{"formula": "polar o-phase (Pca21) Hf0.5Zr0.5O2 (001) layer between two grounded Cu (001) contacts", "case": "single-domain ordered-alloy film of 8 cation layers, abrupt interfaces, fcc-Cu coherently strained to the film, cubic fluorite as the polarization reference", "xc": "RPBE on r2SCAN+rVV10 geometries", "remark": "the same calculation in HSE06 missed its lab check", "EC − EF at the interface that the polarisation points away from [eV]": 1.58, "φBn at the interface where P points from the film into the electrode [eV]": 1.92, "hole barrier height for polarization directed away from the interface [eV]": 2.57, "hole barrier height for polarization directed toward the interface [eV]": 2.23}
{"formula": "initially bare Al(110), then modified (added F: 8.9 per nm²)", "case": "recoil ejection of F from the surface, kick along the outward normal to the F atom, which has 1 F-Al bond to the surface and is outermost, 0.90 nm² cell at 0 K", "xc": "r²SCAN", "bond length d_F–Al to the substrate before the impulse [Å]": 1.64, "q(F) of the kicked atom (Bader partitioning, before recoil) [e]": -0.83, "mean Bader charge on the bonded Al neighbors before the kick [e]": 2.53}
{"formula": "Mo(CH2CHCH2)Cp(CO)2 adsorbed on Mo(110) precovered with 4.6 O per nm²", "case": "supercell area of 1.75 nm²", "xc": "optB88-vdW//rev-vdW-DF2", "remark": "the same calculation in rev-vdW-DF2 missed its lab check on clean surfaces; it may split as it lands", "shift in adsorption energy vs. the clean surface (positive if weaker) [eV]": 0.40}
{"formula": "scandium trialuminide", "sg": "No. 221", "case": "free-standing 3.07 nm thick (111) film, 13 atomic planes, ordered array of 3.5 F adatoms per nm² on the upper surface", "xc": "r²SCAN", "adsorbate height h_F measured from the film's topmost atom [Å]": 1.26, "smallest F adatom–Al nearest-neighbour separation [Å]": 1.80, "smallest F adatom–Sc nearest-neighbour separation [Å]": 2.13}
{"formula": "hydroxylated anatase TiO2(001), with 4.7 terminal OH per nm²", "case": "reaction OH* + tBuOH → OtBu* + H2O (surface group's replacement), 1.28 nm² cell", "xc": "HSE06-D3(BJ)//r2SCAN+rVV10", "remark": "not checked against measurements", "pre-reaction adsorption energy, negative when bound [eV]": -0.93, "overall reaction energy, from separated reactants to separated products [eV]": -0.42, "E_rxn with the gaseous product still adsorbed, relative to the separated reactants [eV]": -0.64, "energy of desorption of the gaseous product [eV]": 0.22}
{"formula": "zirconium nitride", "sg": "No. 225", "case": "vanadium dopant on a Zr site, rich limits from the elemental reference phases or the onset of spontaneous vacancy formation, neglecting secondary compound phases", "xc": "optB86b-vdW on r2SCAN geometries", "remark": "not checked against measurements", "heat of solution of bulk vanadium at the Zr-rich limit [eV]": 1.74, "heat of solution of bulk vanadium at the N-rich limit [eV]": -1.08}
{"formula": "intermetallic Cu2Al3", "sg": "No. 164", "case": "free-standing 0.2 nm thick (11-20) film, 1 atom thick, at 300 K, current in the [1-100] direction", "xc": "r²SCAN", "remark": "not checked against measurements", "width-normalized ballistic conductance [G₀/nm]": 2.53, "conductance per unit cross-section in the ballistic limit [×10¹⁵ S/m²]": 0.959, "area-normalized ballistic conductance relative to bulk": 1.72, "σ/σ_bulk (same constant τ)": 1.19}
{"formula": "β-gallium oxide", "case": "Zn dopant on a Ga site complexed with a F dopant on an O site (Zn(Ga)–F(O)), lowest formation energy configuration for each q", "xc": "DD-r2SCAN", "remark": "not checked against measurements", "Ω_rel for q = +1 with EF at the valence-band maximum [Å³]": 4.6, "relaxation volume at charge +1, Fermi level at the bottom of the conduction band [Å³]": 11.7}
{"formula": "amorphous 1:1:2 indium-gallium-zinc oxide", "case": "nearest metal to an H on metal at an O vacancy holding one H (charge -1; with two electrons trapped on metals)", "xc": "r²SCAN", "remark": "such values missed their lab check; a learned potential made the glass; some sites may ionize in a larger cell; some sites include a lasting rearrangement of the glass; most sites are probably less stable than at charge +1", "average absolute value of e²qQ/h (C_Q) for ⁶⁷Zn at 18 such sites occupied by zinc [MHz]": 20.5, "⁶⁷Zn NMR quadrupolar coupling magnitude abs(C_Q), lowest of 18 Zn sites [MHz]": 10.8, "maximum magnitude of the ⁶⁷Zn quadrupolar coupling constant C_Q over 18 sites where that atom is Zn [MHz]": 37.3, "variability (1 SD) in the magnitude of the ⁶⁷Zn QCC (C_Q) across 18 Zn-occupied sites [MHz]": 5.6}
{"formula": "copper substituting for nickel at the Σ5 (210)[001] symmetric tilt grain boundary in fluorite NiSi2", "case": "1 solute atom per 1.30 nm²", "xc": "RPBE", "remark": "not checked against measurements", "segregation energy at the most stable site, relative to a substitutional site in bulk NiSi2 (negative = favorable segregation) [eV]": -1.03}
{"formula": "intermediate in the aqueous cleavage of the Ge-Ge bond of GeH-Ge at a corner of a ten-atom cage cut from germanium and capped with H, as on a (111) face (a cluster model of germanium) by F⁻", "case": "3 further explicit waters, etchant at 1 mol/L, direct path with no adduct; at this point: with the bond broken and a new group on the center", "xc": "ωB97M-V/SMD//B3LYP-D4", "Wiberg index of the scissile Ge–Ge bond to the leaving group": 0.11, "intrinsic atomic orbital partial charge on the central germanium atom [e]": 0.50, "IAO charge on the leaving Ge [e]": -0.26, "Wiberg bond index of the newly formed Ge–F bond": 0.40}
{"formula": "a-SiO2 (normal density, bond-switching model)", "case": "reaction Si-O + HBr → Si-Br + H-O of one molecule with one Si-O bond, lowest among the bonds of this kind examined", "xc": "r2SCAN on r2SCAN+rVV10 geometries", "remark": "the same calculation in r2SCAN+rVV10 missed its lab check on reaction energies; the glass is a bond-switching model", "reaction energy relative to the gas-phase molecule and the pristine glass (negative = exothermic) [eV]": 0.17}
{"formula": "amorphous GaZnO_x (Ga/Zn = 2/1)", "case": "O atom (bonded to 2 Ga and 1 Zn; 2.96 Å from the defect) at an O vacancy holding one H (charge +1; as H on metal; the missing O was bonded to 2 Ga and 1 Zn; nearest metals Zn at 1.7 Å, Ga at 1.8 Å, Ga at 3.1 Å, Ga at 3.3 Å and Ga at 3.3 Å)", "xc": "r²SCAN", "remark": "such values missed their lab check; a learned potential made the glass", "¹⁷O quadrupole coupling constant (C_Q) [MHz]": 5.54, "EFG asymmetry parameter η": 0.45}
{"formula": "bimolecular surface step from Al(N(CH3)2)3* + NiCl2* to Al(N(CH3)2)3Cl* + NiCl* on Ni2Al3(10-11) terminated by Al atoms", "xc": "r2SCAN+rVV10//rev-vdW-DF2", "remark": "the same calculation in rev-vdW-DF2 missed its lab check", "activation barrier from reactants adsorbed at infinite separation [eV]": 1.26}
{"formula": "H-covered diamond(110)", "case": "neutral S atom on C's site, 1.07 nm² cell", "xc": "RPBE//r2SCAN+rVV10", "remark": "r2SCAN+rVV10 missed its lab check; a carrier lies partly on the slab's underside; its electronic state is in doubt; the reference's carrier lies at the surface, so it depends on that one's depth", "segregation energy from the fifth atomic plane to the topmost plane (negative means favourable) [eV]": -5.89, "seg. energy (5th → 3rd atomic plane, negative if the 3rd is preferred) [eV]": -0.66, "layer-5-to-layer-4 segregation energy, negative if favored [eV]": -0.13}
{"formula": "bare Pt(111)", "case": "C atom (in C5MoO5; bonded to O, and to 3 Pt of the surface) of reacted Mo(CO)6 (split into C5MoO5 (on Pt) and CO (on Pt)), coverage 0.94 per nm²", "xc": "RPBE ΔSCF on r2SCAN+rVV10 geometries", "remark": "not checked against measurements; other products may be lower", "C 1s core-level shift (work function of the adsorbate-free surface added) with respect to C bound to O and Mo in gaseous molybdenum hexacarbonyl [eV]": -1.80}
{"formula": "germanium (space group Fd-3m) substitutionally doped with vanadium to 6.8×10²⁰ atoms/cm³ (1.56 atomic percent)", "case": "periodically repeated neutral dopants, lattice constants fixed at the undoped r2SCAN values", "xc": "r²SCAN", "remark": "not checked against measurements", "calculated bandgap shift caused solely by the dopants' lattice strain [eV]": -0.010}
{"formula": "wurtzite gallium nitride", "sg": "No. 186", "case": "Mg dopant on a Ga site complexed with a Li dopant on a Ga site (Mg(Ga)–Li(Ga)), lowest formation energy configuration for each q", "xc": "HSE", "remark": "the pair may not be bound; not checked against measurements", "change in defect formation energy at -1.5% volumetric strain under hydrostatic deformation, charge state -2, Fermi level at the VBM [meV]": 102, "change in defect formation energy at +1.5% volumetric strain under hydrostatic deformation, charge state -2, Fermi level at the VBM [meV]": -114, "change in defect formation energy at -2% biaxial strain in the (001) plane for charge state -2, with the Fermi level at the VBM [meV]": 170, "change in defect formation energy at +2% biaxial strain in the (001) plane for charge state -2, with the Fermi level at the VBM [meV]": -540, "ΔE_form (-1% strain, uniaxial stress ∥ [100], q = -2, EF at VBM, most stable orientation) [meV]": -44, "ΔE_form (+1% strain, uniaxial stress ∥ [100], q = -2, EF at VBM, most stable orientation) [meV]": -116}
{"formula": "hafnium nitride", "sg": "No. 225", "case": "vacancy-mediated Os diffusion, on the N sublattice, in a pair with one N vacancy", "xc": "PBEsol on r2SCAN geometries", "remark": "the same calculation in r2SCAN missed its lab check", "activation energy for diffusion with a frozen-in vacancy concentration [eV]": 3.16}
{"formula": "β-Si3N4(0001) with 6.0 NH2 and 6.0 NH per nm²", "case": "band of the twist of CH2 bonded to C and N (the higher in wavenumber of 2 such; one mode per cell) at the reacting site before the step N-Hf(NH2)(NEtMe)2* + NH3 → N-Hf(NH2)2(NEtMe)* + HNEtMe (earlier: Hf(NEtMe)4 binds at N-H and loses NEtMe as HNEtMe, then NH3 replaces the grafted group's NEtMe with NH2, releasing HNEtMe), 1.5 nm² cell", "xc": "GGA-PBEsol", "remark": "such values missed their lab check in r2SCAN+rVV10", "harmonic vibrational wavenumber ν̃ [cm^-1]": 1277}
{"formula": "3C-silicon carbide", "sg": "No. 216", "case": "S dopant on a C site (S(C)), defect charge +1, spin moment 1 μB, 1×10²⁰ defects per cm³, phonon-electron scattering not included", "xc": "r2SCAN + T-matrix and Boltzmann transport", "remark": "this method missed its lab check on dopants that give free carriers; the defect's scattering is probably a little low; leaves out scattering by the defect's spin or reorientation; may not be converged in the phonon mesh; sensitive to a small gap between the defect's levels", "κph at T = 200 K [W/(m·K)]": 491, "κph at T = 400 K [W/(m·K)]": 224, "κph at T = 600 K [W/(m·K)]": 150}
{"formula": "the aqueous cleavage of the Cd-S bond of Cd(OH)(H2O)2-SH (a cluster model of CdS) by acid hydrolysis with H3O⁺", "case": "3 further explicit waters, etchant at 1 mol/L, hydrolysis", "xc": "ωB97M-V/C-PCM//B3LYP-D4", "remark": "this method missed its lab check; includes the metal's uptake of water; the metal may hold too few waters", "complexation free energy at 25 °C (reactant complex minus separated reactants) [kJ mol⁻¹]": -67.0, "Gibbs energy of the transition state relative to the separated reactants (2 Cd-O bonds form and Cd-S breaks, 25 °C) [kJ/mol]": -14.5, "Gibbs free energy change from the separated reactants to the product complex at 25 °C [kJ mol⁻¹]": -21.9}
{"formula": "amorphous In-Ga oxide (In:Ga = 1:5)", "case": "O atom (neighbours Ga at 1.80 Å (which has 4 O), Ga at 1.93 Å (5 O), Ga at 1.93 Å (4 O); 3.21 Å from the defect) at interstitial H (charge -1; as H on metal; nearest metals Ga at 1.5 Å, Ga at 2.3 Å, Ga at 2.9 Å, Ga at 3.3 Å and In at 3.4 Å)", "xc": "LAK ΔSCF on r2SCAN geometries", "remark": "not checked against measurements; a learned potential made the glass; usually not the lowest form at this charge; without the cell's charged background, about 0.2 eV higher per unit of positive charge", "O 1s binding energy relative to the average for oxygen in the defect-free film [eV]": 0.25}
{"formula": "aqueous [TiF(OH)4]²⁻", "case": "trigonal bipyramidal, doublet", "xc": "B3LYP-D4/C-PCM with 12 explicit outer waters", "average Ti–F bond length [Å]": 2.054, "mean Ti–OH bond distance [Å]": 1.989, "number of H-bonds donated to outer-shell waters": 2, "number of H-bonds accepted by the solute from the outer waters": 9}
{"formula": "α-Al2O3(0001), hydroxylated, 15.3 bridging OH groups/nm²", "case": "reaction O-AlMeCl* + O3 → O-AlCl(OOOMe)* (oxidant's insertion; following O-H* + AlMe2Cl → O-AlMeCl* + CH4; the grafted Al is bonded to one O and two OH of the surface), 1.37 nm² supercell", "xc": "rev-vdW-DF2//r2SCAN+rVV10", "remark": "not checked against measurements; a barrierless path may exist; a higher saddle may lie on the way; its electronic state is in doubt; one determinant describes ozone poorly; the saddle covers only a later part of the step", "energy barrier measured from the start of the path [eV]": 0.00}
{"formula": "monoclinic (P21/c) Hf0.5Zr0.5O2 with Tm on 6.25% of the cation sites and compensating vacancies on 1.56% of the O sites", "case": "stress-free, one quasi-random Hf15Zr15Tm2O63 cell", "xc": "r2SCAN+rVV10", "remark": "not checked against measurements", "mean high-frequency relative permittivity": 4.65}
{"formula": "gaseous WBrCl5", "xc": "ωB97X-D3(BJ)", "permanent electric dipole moment (μ) [D]": 0.23}
{"formula": "near-interface In–H complex (In on the Si site) in HfO2/Si(001)", "case": "at a depth of 3.0 Å in Si, measured from interface 1 between its upper (001) face and HfO2", "xc": "r²SCAN", "remark": "one site in one model; its depth differs with its charge; not checked against measurements", "binding energy (positive = bound) relative to interstitial H located 7.9 Å into the Si, with the Fermi level at the Si valence band maximum [eV]": 1.81, "hydrogen binding energy relative to its interstitial position 7.9 Å into the silicon (Fermi energy at the centre of the Si band gap, positive if favourable) [eV]": 2.03, "binding energy with respect to the hydrogen interstitial 7.9 Å deep in the silicon (positive when bound) for a Fermi level at the silicon conduction band edge [eV]": 1.65}
{"formula": "pristine (110) facet of Nb", "case": "ordered monolayer of the carboxylic acid C5H10O2 (R-COOH → RCOO* + ½ H2, R = butyl), 3.72 molecules/nm², 2 per cell", "xc": "optB88-vdW on rev-vdW-DF2 geometries", "remark": "not checked against measurements; a carboxylate has bent over, and binds through its carbon too", "per-molecule reaction energy ΔEr (from the uncoated surface and gaseous reactant, ΔEr < 0 favorable) [eV]": -3.64}
{"formula": "amorphous HfO2 with 6.7 OH per nm², then with OH replaced by F at 6.7 per nm²", "case": "recoil ejection of HfF from the surface, collective outward surface-normal kick of HfF, 2 Hf-O and 3 Hf-F substrate bonds, Hf 1.90 Å below the highest atom, 1.19 nm² cell, 0 K", "xc": "r²SCAN", "remark": "a learned potential made the glass", "mean length of its Hf-O bonds to the surface before the kick [Å]": 2.02, "mean length of its Hf-F bonds to the surface before the kick [Å]": 2.13, "initial Hf-F bond length within the group [Å]": 1.90, "summed Bader atomic charges of the moiety before the momentum kick [e]": 2.03, "q(Hf) of the kicked atom (Bader partitioning, before recoil) [e]": 2.71, "mean Bader charge on the bonded F neighbors before the kick [e]": -0.74}
{"formula": "polar orthorhombic (Pca21) ZrO2 with Mg on 6.25% of the cation sites and Mo on 6.25% of the cation sites", "case": "stress-free, one quasi-random Zr28Mg2Mo2O64 cell, uniform polarization reversal through the tetragonal structure", "xc": "LDA", "remark": "the same calculation in r2SCAN+rVV10 missed its lab check; real films switch at far lower fields", "intrinsic coercive field from the maximum slope of the switching path, forward [MV/cm]": 7.4, "Ec (intrinsic, max. path slope, backward) [MV/cm]": 8.5}
{"formula": "bare TiN(100)", "case": "one impact of a neutral 25 eV Ar atom, incident along the normal, aimed at a point 0.1 Å from the highest Ti atom, on a line that passes 0.10 Å from Ti 0.2 Å below the top and 0.10 Å from N 2.2 Å below the top, slab at 0 K, at the moment of the greatest force on the projectile", "xc": "r²SCAN", "remark": "not checked against measurements; one trajectory, not a mean", "relative potential energy (reference: substrate at rest, projectile far from the surface) [eV]": 15.79}